DFT results

## K$_2$(ClF$_4$)(HF$_2$) (P2$_1$/c)
HSE06, of the electrons alone, at long wavelengths results
birefringence: 0.052
refractive index: 1.394

## LiPO$_3$ (R$\bar{3}$)
r²SCAN, of the electrons alone, at long wavelengths results
birefringence: 0.042
refractive index: 1.427

## Ag$_2$MgI$_4$ (I$\bar{4}$2m)
r²SCAN, of the electrons alone, at long wavelengths results
birefringence: 0.006
refractive index: 2.020

## Li2HgBr4 (Pmn21)
r²SCAN, of the electrons alone, at long wavelengths results
birefringence: 0.020
refractive index: 1.841

## NaGeP (P6$_3$mc)
r²SCAN, of the electrons alone, at long wavelengths results
birefringence: 0.650
refractive index: 2.994

## PbCl$_2$ (Fm$\bar{3}$m)
r²SCAN, of the electrons alone, at long wavelengths results
birefringence: 0.000
refractive index: 2.071
observed: PbCl2 (phase not stated): refractive index = 2.2 (yellow light)

## BaCaNCl (R3m)
r²SCAN, of the electrons alone results
birefringence: 0.183
refractive index: 2.190

## CsNbMoO6 (Imma)
HSE06, of the electrons alone, at long wavelengths results
birefringence: 0.080
refractive index: 2.294